Simulation summary

Within r²SCAN+rVV10, a neutral Pd vacancy in K2PdS2 in Immm is found to have a change in net magnetic moment per vacancy of 0.00 Bohr magnetons.

A neutral V_{Te} center in Cd3GaSbTe3 in No. 160 was studied in r²SCAN+rVV10, where its change in net magnetic moment per vacancy equals 0.00 Bohr magnetons.

A neutral V_{Sn} center in KSnO2 in No. 2 was studied in r²SCAN, where its change in net magnetic moment per vacancy equals 0.00 Bohr magnetons.

Within r²SCAN, a neutral V_{Ag} center in Ag3In(PO4)2 in No. 12 is found to have a change in net magnetic moment per vacancy of 0.95 Bohr magnetons.

Within r²SCAN+rVV10, a neutral V_{Ge} center in Ge4TeSe3 in No. 31 is found to have a change in net magnetic moment per vacancy of 0.00 Bohr magnetons.

A neutral V_{O} center in Sr2RhHfO6 in No. 12 was studied in r²SCAN, where its change in net magnetic moment per vacancy equals -2.02 Bohr magnetons.

Within r²SCAN+rVV10, a neutral V_{Se} center in AgHg2GaSe4 in No. 121 is found to have a change in net magnetic moment per vacancy of 0.00 Bohr magnetons.

A neutral V_{Ga} center in AgMgGaSe3 in No. 8 was studied in r²SCAN+rVV10 (remark: unsure), where its change in net magnetic moment per vacancy equals 0.00 Bohr magnetons.

Within r²SCAN, a neutral V_{O} center in NASICON-type NaTi2(AsO4)3 is found to have a change in net magnetic moment per vacancy of 0.00 Bohr magnetons.

A neutral V_{Cu} center in CuPdS2 in No. 12 was studied in r²SCAN, where its change in net magnetic moment per vacancy equals 0.00 Bohr magnetons.

Within r²SCAN, a neutral S vacancy in Rb3AsS4 in Pnma is found to have a change in net magnetic moment per vacancy of 0.00 Bohr magnetons.

Within r²SCAN, a neutral V_{Pt} center in Ni9Pt2Sb in No. 164 is found to have a change in net magnetic moment per vacancy of -0.27 Bohr magnetons.

A neutral V_{Bi} center in BiCuTe2 in No. 156 was studied in r²SCAN+rVV10, where its change in net magnetic moment per vacancy equals 0.00 Bohr magnetons.

Within r²SCAN, a neutral V_{C} center in ZrTaC2 in No. 166 is found to have a change in net magnetic moment per vacancy of 0.00 Bohr magnetons.

A neutral V_{Co} center in TiCoPt2 in No. 123 was studied in r²SCAN, where its change in net magnetic moment per vacancy equals 1.72 Bohr magnetons.

Within r²SCAN+rVV10, a neutral V_{Te} center in BiAlTe in No. 62 is found to have a change in net magnetic moment per vacancy of 0.00 Bohr magnetons.